Simulation summary

Calculations on K2Ru(SO4)2·6H2O (P2_1/c, No. 14) with r2SCAN yield a density of states effective mass for electrons of 1.1 mₑ, a Nc at 300 K of 2.7e+19 cm^-3, a ΔE to next CB of 0.01 eV, a hole density-of-states effective mass of 30 mₑ, an effective density of states at the valence band edge at 300 K of 4.1e+21 cm^-3 and an energy spacing of the two uppermost valence bands of 0.00 eV.

Calculations on IrAsTe (P2_13, No. 198) with r2SCAN yield a density of states effective mass for electrons of 1.0 mₑ, a Nc at 300 K of 2.7e+19 cm^-3, a ΔE to next CB of 0.38 eV, an effective mass of a hole (m*h) of 0.37 mₑ, a hole density-of-states effective mass of 2.0 mₑ and an effective density of states at the valence band edge at 300 K of 7.2e+19 cm^-3.